formula, space group, functional, formation energy [eV per atom], measured
CaTa2N3, P6_3/mcm, r2SCAN, -1.37, -
PdS (palladium(II) sulfide), P4_2/mmc, r2SCAN, -0.46, PdS (P42/m): formation enthalpy = -75 kJ/mol
Cu3SnP7, P2_1/m, r2SCAN, -0.15, -
ZrTaN2, P4/mmm, r2SCAN, -1.44, -
MgBeSi2P4, I-4, HSE06, -0.42, -
WNi8, I4/mmm, r2SCAN+rVV10, -0.02, -
ScIn, P4/mmm, r2SCAN, -0.56, -
sillenite-type Bi12TiO20, -, r2SCANh, -1.45, -
GaRuO4, P2_1/c, r2SCAN, -1.46, -
Sr2CaSbO6, P2_1/c, r2SCAN, -2.53, -
Ho2SCl2, R-3m, vdW-DF3-opt2, -2.22, -
Bi2Ge2S5, P-3m1, r2SCAN+rVV10, -0.30, -